Calculated properties

diffusion of aluminum in bulk copper by RPBE (remark: the same calculation in r2SCAN missed its lab check) => diffusion activation energy Q, including any defect formation 1.63 eV
oxygen diffusion in bulk face-centered cubic rhodium by DFT-r2SCAN (remark: this method missed its lab check) => diffusion activation energy Q, including any defect formation 1.53 eV
Cr diffusion along the Σ7 (321)[-111] symmetric tilt grain boundary in fcc Au by RPBE (remark: the same calculation in r2SCAN missed its lab check) => Q ∥ [-111] (incl. any defect formation) 0.72 eV
oxygen diffusing along a symmetric Σ3 (112)[1-10] tilt grain boundary in BCC molybdenum by DFT-r2SCAN (remark: this method missed its lab check) => Q ∥ [1-10] (incl. any defect formation) 1.03 eV, Q ∥ [11-1] (incl. any defect formation) 1.34 eV
chlorine diffusing along a symmetric Σ3 (111)[1-10] tilt grain boundary in BCC tungsten by DFT-r2SCAN (remark: this method missed its lab check) => Q ∥ [1-10] (incl. any defect formation) 1.67 eV, Q ∥ [11-2] (incl. any defect formation) 1.67 eV, activation energy difference relative to bulk diffusion, along the easiest direction -2.31 eV, activation enthalpy of s·δ·Dgb relative to volume diffusion, lowest-energy direction -4.80 eV
intergranular diffusion of Ni along the Σ5 (310)[001] symmetrical tilt boundary in fcc Al by RPBE (remark: the same calculation in r2SCAN missed its lab check) => Q ∥ [001] (incl. any defect formation) 0.81 eV, Q ∥ [1-30] (incl. any defect formation) 1.34 eV, activation energy difference relative to bulk diffusion, along the easiest direction -0.63 eV, activation enthalpy of s·δ·Dgb relative to volume diffusion, lowest-energy direction -1.43 eV
intergranular diffusion of S along the Σ5 (210)[001] symmetrical tilt boundary in fcc Ag by DFT-r2SCAN (remark: this method missed its lab check; may depend on the cell's width) => Q ∥ [001] (incl. any defect formation) 0.64 eV, activation energy difference relative to bulk diffusion, along the easiest direction -0.59 eV, activation enthalpy of s·δ·Dgb relative to volume diffusion, lowest-energy direction -1.16 eV
O diffusion along the coincidence interface of Cu(111) with bcc Ta(110), near-coincidence match 14:10, rotated through 10.2°, Ta layer strained in plane by 3.1% and -2.7% by DFT-r2SCAN (remark: this method missed its lab check; an idealized interface) => Q ∥ [-101] (incl. any defect formation) 1.80 eV, Q ∥ [1-21] (incl. any defect formation) 1.80 eV, activation energy difference relative to bulk diffusion, along the easiest direction 1.20 eV, activation enthalpy of s·δ·Dgb relative to volume diffusion, lowest-energy direction -3.03 eV
Ru self-diffusion in bulk Ru by RPBE (remark: the same calculation in r2SCAN missed its lab check) => diffusion activation energy Q, including any defect formation 4.91 eV